compound & system & theory & remark & vibrational frequency of F in the fixed host (lowest of three modes) [cm⁻¹] & vibrational frequency of F in the fixed host (middle of three modes) [cm⁻¹] & vibrational frequency of F in the fixed host (highest of three modes) [cm⁻¹] \\
\hline
fluorine interstitial in the subsurface region of PtSi(011) (Si-terminated) & axes b < a < c, the most weakly bound atom of an adsorbed layer of 10.1 F atoms/nm² (8 per cell), with the others left on the surface, most stable site 2.37 to 4.73 Å deep & rev-vdW-DF2 & the layer reconstructs the surface, and other reconstructions may be lower; metastable, as a structure with a displaced host atom lies lower & 159 & 259 & 629 \\
interstitial F in the subsurface region of the Si/Ti-terminated C54 TiSi$_2$(131) surface & axes a < b < c, the most weakly bound atom of an adsorbed layer of 5.4 F atoms/nm² (4 per cell), with the others left on the surface, most stable site 2.15 to 4.3 Å deep & rev-vdW-DF2 & metastable, as a structure with a displaced host atom lies lower & 225 & 302 & 418 \\